First-principles data

crystal, space group, system, functional, remark, result
YSc2Al3N6, #164, "neutral scandium on the yttrium site, 48-atom cell", DFT-r2SCAN, -, mean radial displacement of the defect's first coordination shell (positive outward) -0.065 Å; maximum host-atom displacement Δr_max 0.066 Å
B4P2AsSb, #115, "neutral arsenic monovacancy, 32-atom cell, from the pure elements", PET-OMat-S (machine-learned potential), -, formation energy 5.28 eV
NiSO4, #63, "neutral nickel on the sulfur site, 36-atom cell", DFT-HSE06, not the ground state; doubtful, computed widest DOS gap near the Fermi level EF 1.708 eV; computed E_LUMO − E_HOMO 0.664 eV; total magnetic moment per cell 12 μ_B; highest spin magnetic moment among all atomic sites 1.768 μ_B
Bi4Ta2O11, #2, "zinc substitutional on bismuth (site 3 of 4), 1 in 8", DFT-HSE06, -, computed widest DOS gap near the Fermi level EF 2.635 eV; computed E_LUMO − E_HOMO 0.907 eV; total magnetic moment per cell 1 μ_B; highest spin magnetic moment among all atomic sites 0.165 μ_B
Zr2PtPdCu2In2, #115, "neutral indium on the palladium site, 32-atom cell", DFT-r2SCAN, -, D(E) averaged from about 0.4 eV below to about 0.4 eV above EF 0.295 states/eV per atom
Ru2Co2NiAl5, -, "slab model of the (11-20) surface, about 8 Å thick (on the ordered crystal's own axes), with Si for the outermost Al", DFT-r2SCAN, doubtful, vacuum work function 5.00 eV
Ga3Al4P7, #146, "neutral aluminum monovacancy (site 1 of 2), 28-atom cell", DFT-r2SCAN, -, mean radial displacement of the defect's first coordination shell (positive outward) -0.011 Å; maximum host-atom displacement Δr_max 0.030 Å
In4AlP4Sb(010) surface, #44, 8.4 Å film, DFT-r2SCAN, -, computed energy gap 0.88 eV
TiCr2Mn, #216, "neutral manganese on the chromium site (next to 4 Cr and 4 Mn), 32-atom cell", HISS, -, D(E) averaged from about 0.4 eV below to about 0.4 eV above EF 0.624 states/eV per atom
W2V2S7Se, #8, "neutral vanadium monovacancy (site 1 of 2), 24-atom cell", rVV10, doubtful: it relaxed to a cell whose proportions differ from the given one's by over 8%, D(E) averaged from about 0.4 eV below to about 0.4 eV above EF 0.273 states/eV per atom; spin polarisation of the electronic states near the Fermi level -2.43 %; total magnetic moment per cell 0.851 μ_B; highest spin magnetic moment among all atomic sites 0.305 μ_B
MgTl2SiTe3Se, #8, -, PET-OMat-S (machine-learned potential), -, V/N 32.1 Å³ per atom
Ag8CuIn3, #156, "neutral silver on the copper site, 48-atom cell, from the pure elements", DFT-r2SCAN, "doubtful: the cells may differ in a second way, such as a distortion that only some of them made, so their differences needn't come from the stated change", formation energy -0.69 eV
Ti2Ni3(001) surface, #63, 4.3 Å film, DFT-PBEsol, -, D(E) averaged from about 0.2 eV below to about 0.2 eV above EF 0.960 states/eV per atom
Sc6Ge2N, Fm-3m, -, PET-MAD-S 1.6 (machine-learned potential), -, VRH Poisson's ratio 0.328; longitudinal wave speed cL in a polycrystal 5.635 km/s; transverse sound velocity vt of the polycrystalline aggregate 2.852 km/s; Debye temperature from elastic constants 360.3 K
NaCl-type InSe(001) surface, -, 11.6 Å film, DFT-HSE06, -, D(E) averaged from about 0.2 eV below to about 0.2 eV above EF 0.360 states/eV per atom
Ba2CuGeSi2, #69, "neutral silicon monovacancy, 24-atom cell, from the pure elements", PET-OMAD-S (machine-learned potential), -, formation energy 1.86 eV